{"formula": "MoTe2 on InSe", "xc": "HSE06 with r²SCAN's spin-orbit shift", "computed bandgap of the bottom layer [eV]": 2.388, "computed bandgap of the top layer [eV]": 1.367}
{"formula": "MoSTe/WSSe bilayer", "xc": "HSE06 with r²SCAN's spin-orbit shift", "computed bandgap of the bottom layer [eV]": 1.904, "computed bandgap of the top layer [eV]": 1.490}
{"formula": "Mo₀.₅W₀.₅Te₂/MoSe₂ bilayer", "xc": "HSE06 with r²SCAN's spin-orbit shift", "computed bandgap of the bottom layer [eV]": 1.795, "computed bandgap of the top layer [eV]": 1.286}
{"formula": "Mo0.75W0.25S2 on WS2", "xc": "HSE06 with r²SCAN's spin-orbit shift", "computed bandgap of the bottom layer [eV]": 2.044, "computed bandgap of the top layer [eV]": 2.064}